First-principles data

Al self-diffusion along the Σ7 (321)[-111] symmetric tilt grain boundary in fcc Al; DFT-PBEsol (remark: the same calculation in r2SCAN missed its lab check); Q along [$\bar{1}$11] (formation + migration): 0.76 eV; Q along [1$\bar{4}$5] (formation + migration): 0.76 eV; change in diffusion activation energy from bulk to boundary (direction of lowest activation energy): -0.63 eV
gas-phase reaction Ta(SiMe3)F4 → TaF4 + SiMe3; a collision-limit estimate on ωB97M(2)//PBE0-D3(BJ) (remark: not checked against measurements); log₁₀ of the upper-bound high-pressure-limit rate coefficient in s⁻¹ at 200 °C: -8.7; log₁₀ of the upper-bound high-pressure-limit rate coefficient in s⁻¹ at 300 °C: -3.9; log₁₀ of the upper-bound high-pressure-limit rate coefficient in s⁻¹ at 400 °C: -0.5
wurtzite Al$_{0.67}$Sc$_{0.33}$N with 6.25% Ca on the cation sublattice compensated by V_N on 2.08% of N sites, zero stress, one Al$_{29}$Sc$_{16}$Ca$_3$N$_{47}$ special quasirandom structure (SQS); hybrid DFT (HSE06); c-axis longitudinal acoustic velocity with piezoelectric stiffening: 8.63 km/s
clean InP(110), reaction Zn (adatom) + In (top layer) → Zn (top layer) + In (adatom) (an adatom's exchange into the top layer), 1.47 nm² cell; rev-vdW-DF2//r²SCAN+rVV10 (remark: not checked against measurements); reaction energy ΔE: -0.42 eV